With r2SCAN+rVV10 on rev-vdW-DF2 geometries, we obtain for an ordered monolayer of the thiol C6H6S (R-SH → RS* + ½ H2, R = phenyl) on adsorbate-free Rh(111) surface (remark: not checked against measurements; a small difference, which magnifies errors; at one density or more, a ring has leant over, and binds through its carbons) a reaction energy per added molecule (on going from 3.22 to 4.02 per nm², negative if favourable) of -1.7 eV and a reaction energy per added molecule (on going from 4.02 to 4.60 per nm², negative if favourable) of -1.5 eV.